Simulation summary

KSr₂Mg₂O₂F₅ (#139) was studied in r²SCAN+rVV10, where its ρ equals 4.13 g/cm3, its energy relative to competing phases equals 112 meV per atom and its atomization energy per atom equals 5.08 eV per atom.
Within DFT (r2SCAN), DySbTe (#129) is found to have a ρ of 8.13 g/cm3, an energy relative to competing phases of -44 meV per atom and a DOS at the Fermi level of 0.17 per eV per atom.
Within r²SCAN+U, Sr₄La₂Fe₂Ga₂O₁₃ (#65) is found to have a ρ of 5.86 g/cm3.
Within r²SCAN+rVV10, NaZr₄Cu₂Si₄P₂Se₂Cl (#139) is found to have a ρ of 5.18 g/cm3, an energy relative to competing phases of 39 meV per atom, an atomization energy per atom of 5.24 eV per atom and a DOS at the Fermi level of 0.15 per eV per atom.
SrBiSe₂ (#166) was studied in r²SCAN+rVV10, where its ρ equals 6.40 g/cm3, its energy relative to competing phases equals 247 meV per atom, its atomization energy per atom equals 3.59 eV per atom and its DOS at the Fermi level equals 0.57 per eV per atom.
Al₄SiC₄ (#186) was studied in DFT (r2SCAN), where its ρ equals 3.04 g/cm3, its energy relative to competing phases equals 149 meV per atom and its atomization energy per atom equals 5.59 eV per atom. When it is measured, the density is 3.03 g/cm³ (hexagonal).
BaLa₂PdPt₂ (#11) was studied in r²SCAN+rVV10, where its ρ equals 9.58 g/cm3, its energy relative to competing phases equals 14 meV per atom, its atomization energy per atom equals 5.56 eV per atom and its DOS at the Fermi level equals 0.56 per eV per atom.
Ga4Sb3As (I-42m) was studied in r²SCAN+rVV10, where its ρ equals 5.56 g/cm3, its energy relative to competing phases equals 15 meV per atom and its atomization energy per atom equals 3.20 eV per atom.
Within DFT (PBEsol), SrCu₂Si₂ (#139) is found to have a ρ of 5.35 g/cm3 and a DOS at the Fermi level of 0.32 per eV per atom.
WAl₁₂ (#143) was studied in DFT (r2SCAN), where its ρ equals 4.14 g/cm3, its energy relative to competing phases equals 36 meV per atom, its atomization energy per atom equals 3.98 eV per atom and its DOS at the Fermi level equals 0.33 per eV per atom. When WAl12 (cubic, Im-3) is measured, the density is 3.88 g/cm³.
2H-WS₂ (#194) was studied in r²SCAN+rVV10, where its ρ equals 7.58 g/cm3, its energy relative to competing phases equals -916 meV per atom and its atomization energy per atom equals 5.77 eV per atom. As measured, WS2 (P63/mmc) has a density of 7.5 g/cm³ (C7) and a cohesive energy of 5.78 eV per atom.
Ta₅Sb₄ (#87) was studied in DFT (r2SCAN), where its ρ equals 12.18 g/cm3, its energy relative to competing phases equals -36 meV per atom, its atomization energy per atom equals 5.76 eV per atom and its DOS at the Fermi level equals 0.40 per eV per atom.
Within r²SCAN+rVV10, AgAu2NbTe4 (P-42m) is found to have a ρ of 7.53 g/cm3, an energy relative to competing phases of 19 meV per atom and an atomization energy per atom of 3.69 eV per atom.
SnVO₃(PO₄) (#2) was studied in r²SCAN+rVV10, where its ρ equals 3.46 g/cm3, its energy relative to competing phases equals 12 meV per atom and its atomization energy per atom equals 5.50 eV per atom.
Within DFT (r2SCAN), MgBe2(PO4)2 (P-3) is found to have a ρ of 2.99 g/cm3, an energy relative to competing phases of -25 meV per atom and an atomization energy per atom of 5.77 eV per atom.
Ru3ZnGe2 (Cmmm) was studied in DFT (r2SCAN), where its ρ equals 10.56 g/cm3, its energy relative to competing phases equals 44 meV per atom, its atomization energy per atom equals 4.86 eV per atom and its DOS at the Fermi level equals 0.73 per eV per atom.
ordered Li₂Cd₀.₅Zn₀.₅In₂Se₂S₃ (#11) was studied in r²SCAN+rVV10, where its ρ equals 4.11 g/cm3, its energy relative to competing phases equals 40 meV per atom and its atomization energy per atom equals 3.47 eV per atom.
Within DFT (r2SCAN), NbCrC (#129) is found to have a ρ of 7.19 g/cm3, an energy relative to competing phases of 43 meV per atom, an atomization energy per atom of 6.23 eV per atom and a DOS at the Fermi level of 0.35 per eV per atom.
Within r²SCAN+rVV10, Rb4Sn2Te7 (C2) is found to have a ρ of 4.45 g/cm3, an energy relative to competing phases of 27 meV per atom and an atomization energy per atom of 2.90 eV per atom.
Within DFT (r2SCAN), CrZr₃₁O₁₅N₃₃ (#1) is found to have a ρ of 5.73 g/cm3, an energy relative to competing phases of 31 meV per atom and an atomization energy per atom of 7.06 eV per atom.
Zn₁₆Si₁₆N₃₁H (#1) was studied in r²SCANh, where its ρ equals 4.88 g/cm3.
Within r²SCAN+rVV10, Y₅Te₄Se₄ (#12) is found to have a ρ of 5.09 g/cm3, an atomization energy per atom of 5.05 eV per atom and a DOS at the Fermi level of 0.337 per eV per atom.
Al16P8I13Br11 (P1) was studied in DFT (r2SCAN), where its ρ equals 3.54 g/cm3, its energy relative to competing phases equals 58 meV per atom and its atomization energy per atom equals 3.26 eV per atom.
Within DFT (r2SCAN), K₂ZrO₂(O₂) (#60) is found to have a ρ of 3.34 g/cm3, an energy relative to competing phases of 42 meV per atom and an atomization energy per atom of 4.99 eV per atom.
La₂PS (#166) was studied in DFT (r2SCAN), where its ρ equals 5.29 g/cm3, its atomization energy per atom equals 5.71 eV per atom and its DOS at the Fermi level equals 0.335 per eV per atom.
Ca7AgZn8O16 (Pm) was studied in r²SCANh, where its ρ equals 5.08 g/cm3 and its energy relative to competing phases equals 73 meV per atom.
Fe2RhBO6 (P21/c) was studied in r²SCAN+U, where its ρ equals 5.51 g/cm3 and its energy relative to competing phases equals 15 meV per atom.
Ti₃Te₂O₁₂ (#150) was studied in DFT (r2SCAN), where its ρ equals 4.96 g/cm3, its energy relative to competing phases equals 27 meV per atom and its atomization energy per atom equals 5.27 eV per atom.
Within DFT (r2SCAN), ordered Hf₀.₅Zr₀.₅Fe₂Si (#123) is found to have a ρ of 9.01 g/cm3, an energy relative to competing phases of 223 meV per atom and an atomization energy per atom of 5.30 eV per atom.
Within r²SCAN+rVV10, HfGa₇Sb₈ (#216) is found to have a ρ of 5.78 g/cm3, an energy relative to competing phases of 165 meV per atom, an atomization energy per atom of 3.25 eV per atom and a DOS at the Fermi level of 0.31 per eV per atom.
Within r²SCAN+rVV10, In3GaSe4S2 (I41/amd) is found to have a ρ of 5.22 g/cm3, an energy relative to competing phases of 40 meV per atom and an atomization energy per atom of 3.47 eV per atom.
TiTaFeCoAs₂ (#31) was studied in DFT (PBEsol), where its ρ equals 9.38 g/cm3 and its energy relative to competing phases equals -12 meV per atom.